Calculated properties

Task: estimate the r²SCAN+rVV10 result for a gain peak (mostly the C-C stretch of CH bonded to two C and Hf) in the infrared difference spectrum (after less before, reacting groups only, field normal to the surface, 20 cm-1 line width) of the step O-Hf(C5H5)2Cl* + H2O → O-Hf(C5H5)2(OH)* + HCl (earlier: HfCp2Cl2 binds at O-H and loses Cl as HCl) on (101) surface of α-cristobalite SiO₂ with 4.9 Q³ silanols/nm² (cell area 1.6 nm²) (remark: not checked against measurements; the product may have lower forms).
Answer: increase in infrared intensity per cell (equivalent single line of the same height) 2.1 km/mol

Q: What does r²SCAN+rVV10 give for a gain peak (mostly the symmetric C-H stretch of CH3 bonded to O; the higher in wavenumber of 2 such) in the infrared difference spectrum (after less before, reacting groups only, field normal to the surface, 20 cm-1 line width) of the step Si-H* + SiPh(OMe)3 → Si-SiPh(OMe)2* + MeOH on Si(100)-(2×1)-H phase with all dimers doubly occupied as H–Si–Si–H (cell area 1.2 nm²) (remark: not checked against measurements; the product may have lower forms)?
A: The increase in infrared intensity per cell (equivalent single line of the same height) is 18 km/mol.